{"compound": "Sc8GeAs5", "space_group": "I-4, #82", "method": "optB88-vdW", "electronic DOS in a window of about ±0.4 eV centered on the Fermi energy [states/eV per atom]": 0.884}
{"compound": "NaH4AsO5", "space_group": "P21/m, #11", "method": "DFT (PBEsol)", "lattice parameter along the a axis [Å]": 5.475, "length of lattice vector b [Å]": 7.089, "lattice parameter c [Å]": 5.874, "conventional unit-cell parameter β [deg]": 93.55}
{"compound": "η-carbide-type Ti3Cu3O", "system": "C substituting for O (C(O)), 1 in 4", "method": "DFT (PBEsol)", "substitutional energy [eV]": 3.48}
{"compound": "Ta6Mo5Co(001) slab", "space_group": "Immm, #71", "system": "20.2 Å film", "method": "r2SCAN+rVV10", "surface energy [J m-2]": 3.36}
{"compound": "FeCo5Al6", "space_group": "Cmmm", "system": "(010) surface, 12.0 Å film", "method": "r2SCAN+rVV10", "computed VBM–CBM gap [eV]": 0.00}
{"compound": "SnPtO4", "system": "neutral Sn monovacancy (V(Sn)) in a sheet, 36-atom cell", "method": "r2SCAN+D3(BJ)-ATM", "electron affinity (EA) [eV]": 7.41}
{"compound": "beta-MoGe2", "space_group": "I4/mmm", "system": "La substituting for Mo, 1 in 9", "method": "r2SCAN meta-GGA", "electronic DOS in a window of about ±0.4 eV centered on the Fermi energy [states/eV per atom]": 0.299}
{"compound": "Ni2AgAl3", "space_group": "P4/mmm, #123", "method": "HISS", "electronic DOS in a window of about ±0.4 eV centered on the Fermi energy [states/eV per atom]": 0.216}
{"compound": "In4GeSb2Se", "space_group": "Fmm2, #42", "method": "DFT (PBEsol)", "cell volume per atom [Å³/atom]": 32.0}
{"compound": "HfTiSnS6", "space_group": "R3, #146", "system": "2D form, 2 layers", "method": "r2SCAN+D3(BJ)", "energy of cleavage [J m-2]": 0.34}
{"compound": "AgCu7(110) slab", "space_group": "P4/mmm, #123", "system": "9.2 Å film", "method": "HSE03", "computed VBM–CBM gap [eV]": 0.00}
{"compound": "Ru3IrCu2Al6", "space_group": "P4/mmm, #123", "system": "neutral Al monovacancy (V(Al)) (next to 6 Al and 8 Ru), 48-atom cell, from the pure elements", "method": "r2SCAN meta-GGA", "E_f [eV]": 4.92}
{"compound": "GaFe3N4", "space_group": "P-43m, #215", "method": "AM05", "remark": "doubtful: it includes the strain energy of another functional's geometry", "formation energy referenced to the F-43m phases of GaN and FeN [meV per atom]": 216.0}
{"compound": "Pt2Pd2Sn(110) slab", "space_group": "C2/m, #12", "system": "10.2 Å film", "method": "TM", "computed VBM–CBM gap [eV]": 0.00}
{"compound": "β-Ti3Au", "space_group": "Pm-3n", "system": "Ni substituting for Ti, 1 in 24", "method": "HSE06 hybrid DFT", "remark": "doubtful: it includes the strain energy of another functional's geometry", "substitutional energy [eV]": 0.41}
{"compound": "RaCdSbF", "space_group": "P4/nmm, #129", "system": "neutral F monovacancy (V(F)), 32-atom cell", "method": "HSE06 hybrid DFT", "computed widest band gap in the vicinity of the Fermi level [eV]": 0.383, "computed highest occupied to lowest unoccupied eigenvalue gap [eV]": 0.000}
{"compound": "LuBiO4(010) slab", "space_group": "C2/c, #15", "system": "16.4 Å film", "method": "PBEsol+D3(BJ)", "electron affinity (EA) [eV]": 6.20}
{"compound": "Au4In3Sn3Sb2", "space_group": "Cm, #8", "system": "neutral Sb-on-Au antisite defect (Sb(Au)) (next to 5 In and 3 Sb), 36-atom cell", "method": "HSE06 hybrid DFT", "electronic DOS in a window of about ±0.4 eV centered on the Fermi energy [states/eV per atom]": 0.352}
{"compound": "Ta2NbP", "system": "film with its surfaces parallel to the (010) planes, about 14 Å thick (on the ordered crystal's own axes), with V for the outermost Nb", "method": "r2SCAN meta-GGA", "vacuum work function [eV]": 4.58}
{"compound": "BaYCuTe3", "space_group": "Cmcm, #63", "method": "rev-vdW-DF2", "computed widest band gap in the vicinity of the Fermi level [eV]": 0.392, "computed highest occupied to lowest unoccupied eigenvalue gap [eV]": 0.392}
{"compound": "Sr2FeAs2O6", "space_group": "C2/m, #12", "system": "neutral native O interstitial (O(i)), 33-atom cell, from the pure elements", "method": "r2SCAN meta-GGA", "E_f [eV]": -2.00}
{"compound": "Pb2UCoO6", "space_group": "Fm-3m, #225", "method": "PBEsol+U", "total magnetic moment per atom [μB per atom]": 0.30}
{"compound": "Hf3Zn2(101) slab", "space_group": "P4/mmm, #123", "system": "6.3 Å film", "method": "WC", "electronic DOS in a window of about ±0.2 eV centered on the Fermi energy [states/eV per atom]": 1.091}
{"compound": "RbH2SeI", "space_group": "Pmma, #51", "system": "Cl substituting for I (Cl(I)), 12.5% Cl", "method": "DD-r2SCANH", "computed widest band gap in the vicinity of the Fermi level [eV]": 6.131, "computed highest occupied to lowest unoccupied eigenvalue gap [eV]": 6.131}